{"compound": "SrSnGeO5", "space_group": "C2/c", "method": "HSE06 hybrid DFT", "atomic volume [Å³ per atom]": 13.6}
{"compound": "Chevrel-phase Mo3Se4", "method": "r2SCAN, from the Fermi surface", "average plasma frequency [eV]": 0.98}
{"compound": "TaGe2", "space_group": "P6222", "system": "(11-21) surface", "method": "GGA-PBEsol", "specific surface energy [J/m²]": 1.64}
{"compound": "CsCl-type RuGa", "system": "(211) surface", "method": "r2SCAN meta-GGA", "specific surface energy [J/m²]": 2.16}
{"compound": "monoclinic Dy2MnPtO6", "space_group": "#14", "method": "Boltzmann equation in r2SCAN+U", "remark": "without scattering by spins", "ratio of maximum to minimum directional lattice thermal conductivity at 300 K from the Boltzmann transport equation with r2SCAN+U": 1.27, "lowest directional κ_L at 300 K (r2SCAN+U, phonon BTE) [W/m-K]": 2.53, "average lattice thermal conductivity at 300 K from the Boltzmann transport equation with r2SCAN+U [W/m-K]": 2.85}
{"compound": "tetragonal Nb2Te", "space_group": "#129", "method": "r2SCAN meta-GGA", "remark": "the magnetic order is undecided", "largest site-resolved magnetic moment [μB]": 0.06, "net magnetization [T]": 0.01, "magnitude of the spin polarization at the Fermi level [%]": 13, "ferromagnetic stabilization energy relative to the lowest competing magnetic order [meV per magnetic atom]": 0.0}
{"compound": "trigonal Rh3CuAl2", "space_group": "#164", "system": "(10-12) surface", "method": "r2SCAN meta-GGA", "specific surface energy [J/m²]": 2.20}
{"compound": "Cu2InAlS4", "space_group": "I-4", "system": "(100) surface", "method": "r2SCAN meta-GGA", "specific surface energy [J/m²]": 1.08}
{"compound": "orthorhombic ZrWMo", "space_group": "#74", "system": "(013) surface", "method": "r2SCAN meta-GGA", "specific surface energy [J/m²]": 2.93}
{"compound": "tetragonal KIrSi", "space_group": "#129", "system": "(001) surface", "method": "r2SCAN+rVV10", "specific surface energy [J/m²]": 0.14}
{"compound": "hexagonal CdTe", "space_group": "#186", "method": "HSE06 hybrid DFT", "lattice contribution to the thermal conductivity at 300 K, maximum over all directions (Boltzmann transport, HSE06) [W/m-K]": 5.21}
{"compound": "SrMn2F6", "space_group": "P-31m", "system": "(10-11) surface", "method": "r2SCAN+U", "specific surface energy [J/m²]": 0.49}